First-principles data

1. free-standing HfO2 slab (parent phase: tetragonal P42/nmc, orientation: (001), cation layers: 6), ε∥ = -3% (biaxial), both faces clean, (hkl) in the 3.6 × 3.6 × 5.2 Å setting: one-shot HSE06 on r2SCAN+rVV10 orbitals and geometries (remark: not checked against measurements) surface energy per unit area (mean of both faces, relative to the equally strained crystal) 1.23 J m⁻², total energy minus that of the strain-free bulk P21/c structure 585.8 meV per cation, total energy of the uncleaved crystal at matching strain relative to that of undeformed monoclinic bulk (space group P21/c) 279.6 meV per cation
2. slab model of the orthorhombic Pca21 Hf0.5Zr0.5O2 (001) surface (free-standing, 8 cation layers), P ∥ c, alternating Hf/Zr planes, 1 × (OH⁻ on the P+ face, H⁺ on the P− face) adsorbed per 26 Å²: PBEsol on r2SCAN+rVV10 geometries (remark: not checked against measurements) surface energy per unit area (mean of both faces, relative to the crystal and free H2O at 0 K) 1.20 J m⁻², E_form from bulk monoclinic P21/c and free molecular H2O at 0 K 302.6 meV per cation, relative energy of the parent bulk polymorph, referenced to bulk monoclinic P21/c 55.8 meV per cation
3. a free-standing (111) film of 5 cation layers cut from cubic (Fm-3m) ZrO2, bare, held to its symmetry: PBEsol on r2SCAN+rVV10 geometries (remark: not checked against measurements; keeps its phase only while its symmetry is held) surface energy per unit area (mean of both faces) 1.02 J m⁻², total energy relative to the bulk m-phase (P21/c) 428.0 meV per cation, absolute difference in E_vac between the top and bottom surfaces 0.00 eV